GFN1-xTB (tight binding) gives monoclinic GaInN$_2$ (No. 8) ([001] axis strained by +3%, remaining dimensions unchanged) an energy relative to the unstrained cell of 6.712 meV/atom and a uniaxial stress, positive in tension of 4.705 GPa. Stillinger-Weber (force field) gives rhombohedral Hg$_5$Se$_2$Te$_3$ (No. 160) (+2% (001) biaxial strain) an energy relative to the unstrained cell of 5.678 meV/atom and a mean in-plane stress, positive in tension of 1.430 GPa. PET-MAD-S 1.6 (machine-learned potential) gives NbP (I41md) (+0.75% biaxial strain in the (100) plane) an energy relative to the unstrained cell of 1.599 meV/atom and a mean in-plane stress, positive in tension of 2.105 GPa. DFT-PBE predicts that ordered InGa₀.₅Al₀.₅O₃ (Cm) (+3% biaxial strain in the (001) plane) has an energy relative to the unstrained cell of 11.96 meV/atom and a mean in-plane stress, positive in tension of 5.569 GPa.